* BaPdSeS (space group P2₁/m, No. 11): hybrid DFT (HSE06) (remark: doubtful: it includes the strain energy of another functional's geometry) excess enthalpy over a mechanical mixture of Cmcm BaPdS₂ and Cmcm BaPdSe₂ 4.228 meV/atom